{"formula": "LaScTeSe2", "sg": "Pnma", "xc": "an optimally tuned hybrid with spin-orbit coupling", "theoretical band gap [eV]": 1.8}
{"formula": "Ca2YSbO6", "sg": "#148", "xc": "HSE06", "magnetic moment [μB per atom]": 0.0}
{"formula": "KLaSn", "sg": "Pnma", "xc": "r²SCAN", "formation energy [eV per atom]": -0.5}
{"formula": "CsTlF3", "sg": "#225", "xc": "r²SCAN", "density [g/cm³]": 5.96, "cohesive energy [eV/atom]": 3.52}
{"formula": "Co2Pt8Si", "sg": "P4/mmm", "xc": "r²SCAN", "density [g/cm³]": 17.40, "cohesive energy [eV/atom]": 5.66}
{"formula": "α-ZnAl2S4", "xc": "HSE06+D3", "theoretical least direct gap [eV]": 3.49, "density [g/cm³]": 3.39, "energy above competing phases [meV/atom]": -55, "measured": "density 3.306 g/cm³ (spinel, X-ray density)"}
{"formula": "LiCuAsO4", "sg": "#74", "xc": "r²SCAN", "formation energy [eV per atom]": -1.4}
{"formula": "CsTaSe5", "sg": "#20", "case": "spin polarisation off", "xc": "r2SCAN+rVV10", "volume [Å³ per atom]": 31}